Ge₄SSe₂Te (space group No. 6) was studied in DFT-LDA, where its hole effective mass (harmonic mean over directions) equals 0.331 mₑ, its isotropic shear modulus μ (Hill approximation) equals 21.11 GPa, its VRH Young's modulus equals 53.33 GPa and its ν_VRH equals 0.263.
Within DFT (PBE), GeSc2Se2Te2 (space group Pmm2) (+0.75% biaxial strain in the (010) plane) is found to have a strain-induced change in total energy of 0.823 meV/atom and an average in-plane normal stress (+ tensile, − compressive) of 0.835 GPa.
Within DFT (r2SCAN), MgZnO₂ (space group No. 115) is found to have a cell volume per atom of 11.8 Å³/atom.
Within PET-OMat-S (machine-learned potential), Ga4BiAs2Sb (space group Pmm2) is found to have a lowest optical-branch frequency at the BZ center (negative for an imaginary mode) of 44.06 1/cm.
Within SevenNet-0 (machine-learned potential), Fe₂CoPd (space group No. 123) (+3% [100]/[001] shear strain) is found to have a strain-induced change in total energy of 3.045 meV/atom and a shear stress τ of 2.619 GPa.
SnSi₂ (space group No. 12) was studied in vdW-DF, where its density of states N(E) averaged over approximately EF ± 0.4 eV equals 0.122 states/eV per atom.
Within MACE-MPA-0 (machine-learned potential), ZrTi₃Mo₄Si₈ (space group No. 5) (-2.25% axial strain in the [100] direction) (remark: doubtful: it relaxed to a cell whose proportions differ from the given one's by over 8%) is found to have a strain-induced change in total energy of 1.674 meV/atom and an axial stress under uniaxial loading (tensile positive) of -1.463 GPa.
Within DFT (PBE), CuCo2S4 (space group Fd-3m) (+1.6% biaxial strain in the (001) plane, other dimensions held) is found to have a mean nearest-neighbour (NN) spacing of 2.271 Å, a d_min(S–first shell) of 2.266 Å and a maximum first-shell bond length around sulfur of 2.300 Å.